compound & symmetry & method & result \\
\hline
CaLaMg$_2$ & #123 & r²SCAN & states at the Fermi level per eV per atom of its element (Ca 3d) 0.35; states at the Fermi level per eV per atom of its element (La 5d) 1.15; states at the Fermi level per eV per atom of its element (La 4f) 0.088 \\
Co$_5$Zn & #12 & r²SCAN & states at the Fermi level per eV per atom of its element (Co 3d) 0.60; states at the Fermi level per eV per atom of its element (Zn 3d) 0.012 \\
Ca2MgPtO6 & C2/m & r²SCAN & states at the Fermi level per eV per atom of its element (Ca 3d) 0.050; states at the Fermi level per eV per atom of its element (Pt 5d) 1.08; states at the Fermi level per eV per atom of its element (O 2p) 0.34 \\
Y$_4$As$_3$Te & #194 & r2SCAN+rVV10 & states at the Fermi level per eV per atom of its element (Y 4d) 0.37; states at the Fermi level per eV per atom of its element (As 4s) 0.001; states at the Fermi level per eV per atom of its element (As 4p) 0.059; states at the Fermi level per eV per atom of its element (Te 5s) 0.003; states at the Fermi level per eV per atom of its element (Te 5p) 0.031 \\
Ca$_2$Pt$_4$GeAs$_3$ & #115 & r²SCAN & states at the Fermi level per eV per atom of its element (Ca 3d) 0.35; states at the Fermi level per eV per atom of its element (Pt 5d) 0.52; states at the Fermi level per eV per atom of its element (Ge 4s) 0.16; states at the Fermi level per eV per atom of its element (Ge 4p) 0.38; states at the Fermi level per eV per atom of its element (As 4s) 0.089; states at the Fermi level per eV per atom of its element (As 4p) 0.55 \\
Pu3Br7F & Cm & r2SCAN+rVV10 & states at the Fermi level per eV per atom of its element (Pu 6d) 0.052; states at the Fermi level per eV per atom of its element (Pu 5f) 2.49; states at the Fermi level per eV per atom of its element (Br 4p) 0.036; states at the Fermi level per eV per atom of its element (F 2p) 0.019 \\
Ti3Ta3Sb2 & R32 & r²SCAN & states at the Fermi level per eV per atom of its element (Ti 3d) 1.57; states at the Fermi level per eV per atom of its element (Ta 5d) 1.04; states at the Fermi level per eV per atom of its element (Sb 5s) 0.017; states at the Fermi level per eV per atom of its element (Sb 5p) 0.13 \\
LaRuSb$_2$ & #129 & r2SCAN+rVV10 & states at the Fermi level per eV per atom of its element (La 5d) 0.52; states at the Fermi level per eV per atom of its element (La 4f) 0.077; states at the Fermi level per eV per atom of its element (Ru 4d) 0.50; states at the Fermi level per eV per atom of its element (Sb 5s) 0.018; states at the Fermi level per eV per atom of its element (Sb 5p) 0.24 \\
Hf$_3$Sb & #82 & r²SCAN & states at the Fermi level per eV per atom of its element (Hf 5d) 0.64; states at the Fermi level per eV per atom of its element (Sb 5s) 0.009; states at the Fermi level per eV per atom of its element (Sb 5p) 0.068 \\
Ir$_2$AuIn$_4$ & #166 & r²SCAN & states at the Fermi level per eV per atom of its element (Ir 5d) 0.52; states at the Fermi level per eV per atom of its element (Au 5d) 0.067; states at the Fermi level per eV per atom of its element (In 5s) 0.067; states at the Fermi level per eV per atom of its element (In 5p) 0.37 \\
Zr$_5$TiCo$_6$ & #12 & r²SCAN & states at the Fermi level per eV per atom of its element (Zr 4d) 0.45; states at the Fermi level per eV per atom of its element (Ti 3d) 0.40; states at the Fermi level per eV per atom of its element (Co 3d) 0.31 \\
SrPtAu$_{11}$ & #12 & r²SCAN & states at the Fermi level per eV per atom of its element (Sr 4d) 0.22; states at the Fermi level per eV per atom of its element (Pt 5d) 0.38; states at the Fermi level per eV per atom of its element (Au 5d) 0.081 \\